Calculated properties

Calculations on Cl substituting for Se in 1T-PtSe2 in P-3m1 (under -1.5% of biaxial strain in the (0001) plane, 1 in 18) with GGA-PBE yield a density of states within about 0.4 eV of the Fermi energy of 0.293 states/eV per atom.
Calculations on a tantalum atom occupying a titanium lattice site (Ta_{Ti}) in Ti2CSn MAX phase (25% Ta-doped) with GGA-PBE yield a density of states within about 0.4 eV of the Fermi energy of 0.508 states/eV per atom.
Calculations on a neutral aluminum monovacancy (V_{Al}) (next to 8 Al and 5 Ni) in Ni2Al5 in C2/m, #12 (calculated in a cell of 28 atoms) with GGA-PBEsol yield a density of states within about 0.4 eV of the Fermi energy of 0.361 states/eV per atom.
With RPBE, we obtain for a lithium atom occupying a copper lattice site (Li_{Cu}) in CuZnAl4 in I422, #97 (substituted fraction x = 1/4) a density of states within about 0.4 eV of the Fermi energy of 0.276 states/eV per atom.
Calculations on O substituting for N (next to 4 Ti and 2 Zr) in ZrTiN2 in P4/mmm (12.5% O) with LDA yield a density of states within about 0.4 eV of the Fermi energy of 0.372 states/eV per atom.
With r²SCAN, we obtain for a nickel atom occupying a zinc lattice site (Ni_{Zn}) in BaCuZnAs2 in I-4m2, #119 (11.1% Ni-doped) a density of states within about 0.4 eV of the Fermi energy of 0.400 states/eV per atom.
With rev-vdW-DF2, we obtain for CeCo2Si2 in I4/mmm, #139 a density of states within about 0.4 eV of the Fermi energy of 1.237 states/eV per atom.
With LDA, we obtain for Ti4CoAl7 in Pmmm, #47 (remark: not the ground state) a density of states within about 0.4 eV of the Fermi energy of 0.719 states/eV per atom and a largest atomic spin magnetic moment of 0.001 μ_B.
Calculations on a neutral magnesium monovacancy (V_{Mg}) in MgW in Cmmm, #65 (biaxially strained by -1.5% in the (001) plane, cell of 36 atoms) with GGA-PBEsol yield a density of states within about 0.4 eV of the Fermi energy of 0.628 states/eV per atom.
With WC, we obtain for ZnNi2O4 spinel a density of states within about 0.4 eV of the Fermi energy of 0.516 states/eV per atom, a spin polarization near the Fermi level of 86.12 % and a largest atomic spin magnetic moment of 0.767 μ_B.
Calculations on a neutral Pt vacancy in L10 PdPt in P4/mmm (32-atom cell) with r²SCAN (remark: doubtful) yield a density of states within about 0.4 eV of the Fermi energy of 1.498 states/eV per atom.
Calculations on a tungsten atom occupying a tantalum lattice site (W_{Ta}) in TiTaSi4 in C2, #5 (substituted fraction x = 1/5) with GGA-PBE yield a density of states within about 0.4 eV of the Fermi energy of 0.419 states/eV per atom.
With r²SCAN, we obtain for NbMoSi3C5 in Cm, #8 a density of states within about 0.4 eV of the Fermi energy of 0.463 states/eV per atom and an enthalpy of mixing ΔH_mix from the Imm2 end members Nb2Si3C5 and Mo2Si3C5 of 4.235 meV atom⁻¹.
Calculations on InGa6As2Sb5 in R3m, #160 with GGA-PBEsol yield a density of states within about 0.4 eV of the Fermi energy of 0.046 states/eV per atom.
Calculations on a bismuth atom occupying a tin lattice site (Bi_{Sn}) in MgCu2Sn in P6_3/mmc, #194 (substituted fraction x = 1/6) with GGA-PBEsol yield a density of states within about 0.4 eV of the Fermi energy of 0.284 states/eV per atom.
Calculations on PdIrCo6 in Pmm2, #25 with GGA-PBEsol yield a density of states within about 0.4 eV of the Fermi energy of 1.047 states/eV per atom, a spin polarization near the Fermi level of -35.85 %, a largest atomic spin magnetic moment of 1.783 μ_B and an enthalpy of mixing ΔH_mix from the P-6m2 end members IrCo3 and PdCo3 of 19.05 meV atom⁻¹.
Calculations on TaNbMo2As8 in P1 with LAK yield a density of states within about 0.4 eV of the Fermi energy of 0.391 states/eV per atom.
With r2SCAN+rVV10, we obtain for MoReS3Se in Pmn21 a density of states within about 0.4 eV of the Fermi energy of 0.408 states/eV per atom.
Calculations on Au in Fm-3m with GGA-PBE yield a density of states within about 0.4 eV of the Fermi energy of 0.321 states/eV per atom, a Hill shear modulus of 23.56 GPa, an E_VRH of 66.94 GPa, an elastic constant C11 of 157.8 GPa, an elastic constant C12 of 131.6 GPa and an elastic constant C44 of 34.90 GPa. In experiments on it, the shear modulus is 28 GPa (fcc, polycrystal), the Young's modulus is 78.5 GPa (fcc, hard-drawn metal), the C11 is 186 GPa (fcc), the C12 is 159 GPa (fcc) and the C44 is 42 GPa (cubic, single crystal, 296.5 K).
Calculations on Hf3Ta5C5 in Cm, #8 with GGA-PBEsol yield a density of states within about 0.4 eV of the Fermi energy of 0.399 states/eV per atom and an enthalpy of mixing ΔH_mix from the R-3m end members Hf8C5 and Ta8C5 of -21.34 meV atom⁻¹.
Calculations on hexagonal Pd2Ge in P-62m, #189 with GGA-PBE yield a density of states within about 0.4 eV of the Fermi energy of 0.256 states/eV per atom.
Calculations on SrPtGe3 in I4mm, #107 with r²SCAN yield a density of states within about 0.4 eV of the Fermi energy of 0.304 states/eV per atom.
With GGA-PBEsol, we obtain for a neutral nitrogen monovacancy (V_{N}) in HfZrN2 in R-3m, #166 (calculated in a cell of 28 atoms) a density of states within about 0.4 eV of the Fermi energy of 0.330 states/eV per atom.
With LDA, we obtain for a neutral boron interstitial defect (B_{i}) in Ta2Se in P4/nmm, #129 (calculated in a cell of 24 atoms) a density of states within about 0.4 eV of the Fermi energy of 0.564 states/eV per atom.
With LDA, we obtain for GeSb2Se4 in R-3m a density of states within about 0.4 eV of the Fermi energy of 0.408 states/eV per atom.
Calculations on neutral hafnium on the titanium site (Hf_{Ti}) in TiHfCN in R3m, #160 (calculated in a cell of 28 atoms) with r²SCAN yield a density of states within about 0.4 eV of the Fermi energy of 0.272 states/eV per atom.
With GGA-PBE, we obtain for Au3In2GaSb2 in Pmm2, #25 a density of states within about 0.4 eV of the Fermi energy of 0.398 states/eV per atom and an enthalpy of mixing ΔH_mix from the Pmm2 end members Au3In3Sb2 and Au3Ga3Sb2 of 6.492 meV atom⁻¹.
With GGA-PBE, we obtain for Be5Au in F-43m a density of states within about 0.4 eV of the Fermi energy of 0.150 states/eV per atom.
Calculations on Pt3PdGe2Si2 in Pm, #6 with SCAN yield a density of states within about 0.4 eV of the Fermi energy of 0.251 states/eV per atom.
Calculations on neutral scandium on the tin site (Sc_{Sn}) in ScSn3 in P6_3/mmc, #194 (calculated in a cell of 24 atoms) with r²SCAN yield a density of states within about 0.4 eV of the Fermi energy of 0.542 states/eV per atom.
With GGA-PBE, we obtain for HfTa3C4 in R-3m, #166 (+3% biaxial strain in the (111) plane) a density of states within about 0.4 eV of the Fermi energy of 0.327 states/eV per atom.
Calculations on a phosphorus atom occupying a sulfur lattice site (P_{S}) (next to 3 Hf) in WHfS4 in P-6m2, #187 (25% P-doped) with rev-vdW-DF2 yield a density of states within about 0.4 eV of the Fermi energy of 0.260 states/eV per atom.